Calculated properties

P-3m1 MgCl2(0001) on Pnnm RuAs2(010), fit 2 by r2SCAN+rVV10 with HSE06 band edges => VBO (MgCl2 relative to RuAs2) -3.20 eV, CBO (MgCl2 relative to RuAs2) 2.81 eV
Fm-3m ThO2(111) on I4/mmm Ba2ZnN2(001), fit 2 by r2SCAN+rVV10 with HSE06 band edges => VBO (ThO2 relative to Ba2ZnN2) -4.68 eV, CBO (ThO2 relative to Ba2ZnN2) 0.169 eV